DFT results

crystal & symmetry & system & theory & remark & maximum power factor per unit relaxation time (PF/τ) at 300 K [×10¹⁰ W/(m K² s)] & maximum power factor per unit relaxation time (PF/τ) at 600 K [×10¹⁰ W/(m K² s)] & maximum power factor per unit relaxation time (PF/τ) at 900 K [×10¹⁰ W/(m K² s)] \\
\hline
strontium orthosilicate (Sr2SiO4) & Fddd, orthorhombic & conduction electrons & r2SCAN+SOC & - & 2.8 & 7.6 & 14 \\
Y3BiO7 & P-1, triclinic & holes in the valence band & HSE06+SOC & - & 9.8 & 14 & 15 \\
CsLuCdTe3 & Cmcm, orthorhombic & holes in the valence band & r2SCAN+SOC & - & 4.1 & 11 & 17 \\
Sr5Ge3 & I4/mcm, tetragonal & holes in the valence band & r2SCAN+SOC & The undoped crystal's own electrons and holes change the coefficient by 10 μV/K or more up to 10²¹ per cm³ at 300 K, up to 10²¹ at 600 K and up to 10²¹ at 900 K, and the second set's often at heavier doping and lower temperature too. Those values, of which some even have their sign reversed, hang on the overlap, and on giving electrons and holes the same relaxation time. r2SCAN can close a real gap. HSE06 gives these bands no gap & 1.4 & 1.5 & 0.63 \\
HfZrTiNi2Pd2As4 & Pm, monoclinic & conduction electrons & HSE06+SOC & - & 4.1 & 12 & 12 \\
RbNdSe2 & R-3m & holes & r2SCAN+SOC & - & 4.1 & 12 & 24 \\
stannite CZTS & - & conduction electrons & r2SCAN+SOC & The undoped crystal's own electrons and holes change the coefficient by 10 μV/K or more up to 10¹⁸ per cm³ at 600 K and up to 10¹⁹ at 900 K, and the second set's often at heavier doping and lower temperature too. Those values hang on the gap, and on giving electrons and holes the same relaxation time. r2SCAN usually makes a gap too narrow. HSE06 gives these bands a gap of 1.16 eV & 3.9 & 13 & 23 \\
PdSe6Br2 & P-1 & electrons & r2SCAN+SOC & The undoped crystal's own electrons and holes change the coefficient by 10 μV/K or more up to 10¹⁹ per cm³ at 900 K, and the second set's often at heavier doping and lower temperature too. Those values hang on the gap, and on giving electrons and holes the same relaxation time. r2SCAN usually makes a gap too narrow. HSE06 gives these bands a gap of 1.60 eV & 24 & 41 & 44 \\
Ge3Sb2O9 & P6_3/m, hexagonal & holes in the valence band & HSE06+SOC & - & 5.2 & 15 & 21 \\
half-Heusler HfPdSn & F-43m, cubic & conduction electrons & r2SCAN+SOC & The undoped crystal's own electrons and holes change the coefficient by 10 μV/K or more up to 10¹⁹ per cm³ at 600 K and up to 10²⁰ at 900 K, and the second set's often at heavier doping and lower temperature too. Those values hang on the gap, and on giving electrons and holes the same relaxation time. HSE06 gives these bands a gap of 0.57 eV & 13 & 36 & 63 \\
aluminum phosphate (AlPO4) & I-4, tetragonal & holes in the valence band & HSE06+SOC & The holes are so heavy that they may hop rather than move in bands, which the calculation assumes & 15 & 25 & 25 \\
germanium diselenide (GeSe2) & Ibam, orthorhombic & holes in the valence band & r2SCAN+SOC & The undoped crystal's own electrons and holes change the coefficient by 10 μV/K or more up to 10¹⁸ per cm³ at 900 K, and the second set's often at heavier doping and lower temperature too. Those values hang on the gap, and on giving electrons and holes the same relaxation time. r2SCAN usually makes a gap too narrow. HSE06 gives these bands a gap of 1.71 eV & 14 & 31 & 40 \\
Y4MgSe7 & Cm, monoclinic & conduction electrons & HSE06+SOC & - & 4.4 & 9.9 & 15 \\